First-principles data

Crystal & Space group & System & Functional & Remark & Result \\
\hline
AlGaSb$_2$ & P$\bar{4}$m2 & $\mathrm{H_{Sb}}$ center, chemically ordered alloy & DD-RSH-CAM & a charge may not be stable & highest stable charge 2 e \\
hydroxylated α-cristobalite SiO$_2$(101) (single silanols, 4.9 OH/nm²) & - & band of the Si-O stretch of O bonded to Hf and Si (mixed with the Hf-O stretch of O bonded to Hf and Si; one mode per cell) at the reacting site after the step O-HfCl3* + O → O-HfOCl2* + Cl (earlier: HfCl4 binds at O-H and loses Cl as HCl), cell area 1.6 nm² & r2SCAN+rVV10 & not checked against measurements; the product may have lower forms & infrared intensity (per cell, field normal to the surface) 240 km/mol \\
perovskite (BaTiO$_3$)_8 containing 3 Ba-site Nd and 3 Ti-site Al & - & space group P1, single quasi-random configuration, relaxed stress-free cell, referred to pseudocubic axes a ≤ b ≤ c & LDA & not checked against measurements; the cell is polar, so this may be a frozen ferroelectric's response; includes local shifts around the defects & ionic polarization from formal charges 6.4 μC/cm² \\
amorphous In-Zn oxide (In:Zn = 1:3) & - & O atom (neighbours Zn at 2.01 Å (which has 4 O), Zn at 2.02 Å (4 O), In at 2.17 Å (5 O), In at 2.36 Å (5 O); 2.58 Å from the defect) at an O vacancy (charge +2; the missing O was bonded to 2 In and 2 Zn; nearest metals In at 2.4 Å, In at 2.5 Å, Zn at 2.5 Å, Zn at 2.9 Å and Zn at 2.9 Å), 1 eV broadening, energy scale calibrated to ZnO's measured peak & r2SCAN with half a core hole & not checked against measurements; a learned potential made the glass & peak cross-section of the O K-edge absorption (1st of 3 peaks) 1.15 Mb; peak cross-section of the O K-edge absorption (2nd of 3 peaks) 1.14 Mb; peak cross-section of the O K-edge absorption (3rd of 3 peaks) 0.45 Mb \\
Al(iPr-amd)(CH$_3$)$_2$(ads) → Al(CH$_3$)$_2$(ads) + iPr-amd(ads) on Ni$_2$Al$_3$(10$\bar{1}$1) with Al termination & - & iPr-amd: N,N'-diisopropylacetamidinate & rev-vdW-DF2 & this method puts whole depositions too far uphill & reaction energy (each species adsorbed separately) -0.29 eV \\
HfS$_2$ (P-3m1) with 5.56% of the S sites occupied by Br (1.7×10²¹ cm⁻³) & - & layered bulk crystal, periodic neutral dopants, pristine r2SCAN+rVV10 cell, no SOC & r2SCAN on r2SCAN+rVV10 geometries & not checked against measurements & Fermi level above the conduction band edge (undoped host with as many electrons in rigid bands) 0.186 eV; density of states at the Fermi level (undoped host with as many electrons in rigid bands) 1.6e+22 per eV per cm³ \\
zirconium & P6$_3$/mmc & dissolved Zn & RPBE on r2SCAN geometries & the same calculation in r2SCAN missed its lab check; this route is in doubt & equilibrium activation energy of diffusion as an interstitial, from its most stable site 2.20 eV \\
AlCl3 adsorbed on the mixed aluminum/cobalt-terminated (110) face of CoAl already covered with 6.6 chlorine atoms per square nanometer & - & A = 0.91 nm² & rev-vdW-DF2 & this method missed its lab check on clean surfaces; the layer rearranges into a higher form than its reference, and a lower one may exist; an adsorbed state may be short-lived & adsorption energy (negative if bound) -0.95 eV \\
amorphous-phase Ga$_2$O$_3$ & - & O atom (bonded to 3 Ga; 3.79 Å from the defect) at an O vacancy holding one H (charge +1; as H on metal; the missing O was bonded to 3 Ga; nearest metals Ga at 1.6 Å, Ga at 2.8 Å, Ga at 3.0 Å, Ga at 3.1 Å and Ga at 3.3 Å) & r2SCAN & not checked against measurements; a learned potential made the glass; without the cell's charged background, about 0.2 eV higher per unit of positive charge; with the core hole its sign may differ & initial-state O 1s binding-energy shift (relative to its element's mean in the defect-free film) -0.08 eV; initial-state O 1s binding-energy shift (relative to the same atom without the defect) 0.16 eV \\
amorphous indium gallium zinc oxide with an atomic ratio of In:Ga:Zn = 4:1:1 & - & O atom (bonded to 2 In and 1 Ga at 1.88 to 2.13 Å), quenched structure 5, no defects & r2SCAN with semicore states & such values missed their lab check; a learned potential made the glass & quadrupole coupling C_Q of ¹⁷O 5.46 MHz \\
Si-site vacancy in the interface region of SiO$_2$ on a 4H-SiC(11$\bar{2}$0) substrate & - & distance to interface 1: 5.3 Å, within 4H-SiC, site coordination: 4 C & HSE06 & one site in one model; the defect moves or rebonds away from this site; this method missed its lab check & isotropic C-13 hyperfine coupling of the atom with the most spin (charge state +1) 117.9 MHz \\
anosovite-type tantalum(V) nitride & - & $\mathrm{Bi_{Ta}}$ center, Wyckoff 4c, CN = 6 (N), d$_{avg}$ = 2.08 Å & r2SCAN with HSE06 band edges & spin-orbit coupling matters here, and is left out & transition level above valence band (+4/0) 0.48 eV; transition level below conduction band (+4/0) 1.79 eV; transition level above valence band (0/-2) 1.33 eV; transition level below conduction band (0/-2) 0.94 eV \\
SiO$_2$-covered Si$_3$N$_4$ & - & Si atom (bonded to 1 O at 1.64 Å and 3 N at 1.75 to 1.78 Å; 3.6 Å from the defect's centre; 1.6 Å into the amorphous Si3N4 from the interface) at an N vacancy with added Cl (charge +2; 1.9 Å into the amorphous SiO2 from the interface) in a stack & HSE06 & one small model of the interface; atoms move off their sites & intrinsic-atomic-orbital (IAO) charge of Si (ground state) 1.54 e \\
amorphous In-Ga-Zn oxide (In:Ga:Zn = 3:1:1) & - & O atom (bonded to 3 In and 1 Zn; to 2 In and 1 Zn without the defect; 3.74 Å from the defect) at interstitial H (charge +1; as a hydroxyl; nearest metals Zn at 2.3 Å, Zn at 2.5 Å, In at 2.6 Å, In at 2.8 Å and In at 2.8 Å) & r2SCAN & not checked against measurements; a learned potential made the glass; includes a lasting rearrangement of the glass; without the cell's charged background, about 0.2 eV higher per unit of positive charge; with the core hole its sign may differ & initial-state O 1s binding-energy shift (relative to its element's mean in the defect-free film) -0.03 eV; initial-state O 1s binding-energy shift (relative to the same atom without the defect) -0.04 eV \\
Hf$_{0.5}$Zr$_{0.5}$O$_2$ (orthorhombic, (100) orientation) on Al$_2$O$_3$ (amorphous) & - & O atom (bonded to 2 Al at 1.85 to 1.94 Å, 1 Hf at 2.32 Å and 1 Zr at 2.34 Å; 2.4 Å from the defect's centre; 0.3 Å into the amorphous Al2O3 from the interface) at an O vacancy (charge -1; spin moment 1 μB; at the interface) in a stack & PBEsol ΔSCF on HSE06 geometries & atoms' shifts narrowly missed their lab check; one small model of the interface; the alloy is an ordered stand-in & initial-state part of the O 1s shift (relative to the same atom without the defect) -0.02 eV; final-state (screening) part of the O 1s shift (relative to the same atom without the defect) -0.18 eV \\
the gas-phase ligand exchange Pt(CH3)2(CO)2 + SiH3N(CH3)2 → Pt(N(CH3)2)(CH3)(CO)2 + SiH3CH3 & - & - & PBE0-D3(BJ)//ωB97X-D3(BJ) & not checked against measurements & reaction enthalpy at 298 K 49.7 kJ/mol \\
Nb solute atom at the [001] symmetric tilt Σ5 (210) grain boundary in face-centred cubic Rh & - & solute swapped for a Rh atom 2.8 Å from the plane of the boundary, one per 0.81 nm² of boundary area & r2SCAN & this method missed its lab check & segregation energy from a substitutional site in bulk Rh (negative if bound) -0.11 eV \\
ruthenium & P6$_3$/mmc & Cu-B pair (Cu on Ru's site and interstitial B), supercell of 96 sites, pair distance 3.31 Å, 3 shared host neighbours, B with 6 neighbouring Ru & RPBE on rescaled r2SCAN geometries & not checked against measurements & binding energy (positive if they attract) 0.111 eV \\
anatase titanium dioxide & - & $\mathrm{Sc_{Ti}}$ center, total spin moment of 1 μB in the 0 charge state and 0 μB in the -1 charge state & r2SCAN & the same atoms are lower as another defect; the host also self-traps holes; from an extrapolated curve; such barriers missed their lab check, and real ones can be far lower & classical capture barrier from the configuration-coordinate curves (hole capture at charge -1) 0.16 eV; Marcus capture barrier (hole capture at charge -1) 0.19 eV \\
m-zirconia & - & $\mathrm{Co_{i}}$ center, lowest-energy state along the hop path & HSE06 & a rival form or path lies close; the supercell may bias an open shell's anisotropy; not checked against measurements & lowest principal value of the elastic dipole (positive if it expands the crystal) (charge +2, Fermi level at the valence band top) 1.0 eV; middle principal value of the elastic dipole (positive if it expands the crystal) (charge +2, Fermi level at the valence band top) 8.0 eV; highest principal value of the elastic dipole (positive if it expands the crystal) (charge +2, Fermi level at the valence band top) 12.5 eV \\
tetragonal strontium titanate & - & $\mathrm{Sc_{Ti}}$-$\mathrm{Na_{Sr}}$ associate, charge -1, spin 1/2, about C1 symmetry, nucleus: O with 1 Ti at 1.88 Å, 1 Sc at 2.06 Å, 1 Na at 2.70 Å and 2 Sr at 2.70 to 2.87 Å, 2.53 Å from the atom with the most spin & HSE06 & this charge is never the stable one; some of the distortion may be the host's own & net p spin on the atom (in its PAW sphere) 0.125 electrons \\
an extra Ta atom in amorphous Ta39Al14N47 & - & relaxed from the largest voids, mean over sites & PBEsol on r2SCAN geometries & the same calculation in r2SCAN missed its lab check; a learned potential made the glass; single hops understate the barrier to diffusion & barrier of the easiest single hop 1.76 eV; solution energy at the easiest hop's saddle (against bulk Ta) 2.74 eV \\
F on N's site with added H near the interface of Al2O3 on GaN(0001) & - & 4.7 Å deep in GaN, interface 1, Ga-face (0001) GaN/Al$_2$O$_3$ & r2SCAN & one site in one model; shallow levels aren't counted; its depth differs with its charge & stable charge with the Fermi level at the VBM of GaN 3 e; stable charge with the Fermi level at the CBM of GaN 1 e \\
orthorhombic Hf0.5Zr0.5O2(100) on amorphous SiO2 & - & Si atom (bonded to 3 O at 1.61 to 1.66 Å and 1 Si at 2.27 Å; 2.6 Å from the defect's centre; 1.6 Å into the amorphous SiO2 from the interface) at an O vacancy (charge 0; 0.6 Å into the amorphous SiO2 from the interface) in a stack & r2SCAN ΔSCF on HSE06 geometries & atoms' shifts narrowly missed their lab check; one small model of the interface; the alloy is an ordered stand-in; includes a wider rearrangement of the stack; the frozen core made Si's shifts 12% too large in test molecules & core-level Si 2p binding-energy shift (relative to the mean line inside the amorphous SiO2 without the defect) -1.45 eV \\